PBEsol run on Co3Ag2Al [C2/m, monoclinic] (remark: without LO-TO splitting) finished: highest optical phonon frequency at Γ = 304 1/cm
MACE-MPA-0 (machine-learned potential) run on ordered HfIn0.5Al0.5 [I-4m2, tetragonal] finished: formation energy per atom = -0.20 eV per atom
r2SCAN run on α-FeSi2, uniaxially strained by +2% along [001] finished: N(E) within ~0.2 eV of E_F = 0.383 states/eV per atom, Fermi velocity averaged over the Fermi surface = 2.631 10⁵ m/s, ΔE vs. the undeformed cell = 6.562 meV per atom, uniaxial stress (+ tensile, − compressive) = 8.504 GPa
DSH run on Hf2N2Se [P63/mmc, hexagonal] finished: calculated bandgap = 1.63 eV
vdW-DF-cx run on In6Al2O [Fm-3m, cubic] finished: calculated bandgap = 0.00 eV
HLE17 run on ordered Sr0.5Ca0.5I1.5Br0.5 [C2/m, monoclinic] finished: hole eff. mass (directional harmonic avg.) = 1.184 mₑ
r2SCAN run on RhAsSe [Pmn21, orthorhombic] finished: lattice parameter along the a axis = 3.749 Å, b-axis length = 4.899 Å, c = 5.975 Å, ρ = 7.772 g/cm^3, mean nearest-neighbour distance = 2.444 Å, average bond length from Se to its 4 closest atoms = 2.502 Å; vs expt.: RhAsSe (pyrite type, Pa-3): density = 8.16 g/cm³ (298 K, X-ray density)
v2-sregTM run on Ga3P2As [I-4m2], -1% biaxial strain in the (001) plane finished: calculated direct gap E_g,dir = 1.661 eV
LDA run on Zr2SnS2Se4 [P3m1, trigonal], uniaxially strained by +2.4% along [11-20] finished: mean atomic volume = 23.4 Å^3/atom
LDA run on PdGeS4 [P2/m, monoclinic], at 8 GPa finished: frequency of the lowest Γ-point optical mode (negative values denote imaginary frequencies) = 123.9 1/cm
LDA run on AgGaP2Se4S2 [C2, monoclinic] finished: mean atomic volume = 21.3 Å^3/atom
PBEsol run on GeSiC [P3m1, trigonal], at 12 GPa (remark: without LO-TO splitting) finished: highest optical phonon frequency at Γ = 758 1/cm
vdW-DF-C09 run on ordered ScAl0.75Ga0.25O3 [P-1, triclinic] (remark: doubtful: it includes the strain energy of another functional's geometry) finished: formation energy per atom = -3.44 eV per atom
vdW-DF-cx run on Ag4ZnCuAl2 [Cmmm, orthorhombic] (remark: doubtful: it includes the strain energy of another functional's geometry) finished: formation energy per atom = -0.09 eV per atom
LDA run on BaCN2 [R-3m, rhombohedral] finished: mean atomic volume = 19.3 Å^3/atom
HSE06 run on K2GeH6 [Fm-3m, cubic], in the unit cell of K2SiH6 (remark: without LO-TO splitting) finished: highest optical phonon frequency at Γ = 1726 1/cm